Calculated properties

With GGA-PBEsol, we obtain for Y2Cr2O3S3 (P-4m2) an E_form of -1.80 eV/atom.
With PET-OMAD-S (machine-learned potential), we obtain for ZrSn2PtTe8 (C2/m) an E_form of -0.30 eV/atom.